| Crystal | Space group | Case | Theory | Remark | Result |
|---|---|---|---|---|---|
| Ag3In3SnSb | Pmm2 | -1.2% [010] uniaxial strain | PBEsol | doubtful | E(ε) − E(0) 0.917 meV atom⁻¹ |
| AgCuO | Cmme | -1% [001] uniaxial strain | PBE | - | E(ε) − E(0) 0.059 meV atom⁻¹; stress along the uniaxial loading direction (positive for tension) -0.126 GPa |
| wurtzite ZnS | P63mc | -1.2% biaxial strain in the (11-20) plane | PBE | - | E(ε) − E(0) 2.520 meV atom⁻¹; ⟨σ_∥⟩ (tension positive) -1.555 GPa |
| Ru2Rh3Co3 | P3m1 | (0001) biaxial strain, ε_∥ = +3%, ε_⊥ = 0 | PBEsol | doubtful | E(ε) − E(0) 41.19 meV atom⁻¹ |
| Mg6ZnS7 | R-3m | (0001) biaxial strain, ε_∥ = -2.25%, ε_⊥ = 0 | PBE | - | E(ε) − E(0) 11.03 meV atom⁻¹; ⟨σ_∥⟩ (tension positive) -4.660 GPa |
| ordered Ta0.5Nb0.5P2 | Cm | ε = +3.6% along [100], all other strain components zero | WC | - | E(ε) − E(0) 23.69 meV atom⁻¹; stress along the uniaxial loading direction (positive for tension) 12.69 GPa |
| MnFePd3Ni3 | P-4m2 | (001) biaxial strain, ε_∥ = +1%, ε_⊥ = 0 | PET-OMat-S (machine-learned potential) | - | E(ε) − E(0) 2.835 meV atom⁻¹; ⟨σ_∥⟩ (tension positive) 3.373 GPa |
| trigonal Te | P3221 | -4.5% [1-100] uniaxial strain | LDA | - | E(ε) − E(0) 7.824 meV atom⁻¹; stress along the uniaxial loading direction (positive for tension) -1.730 GPa |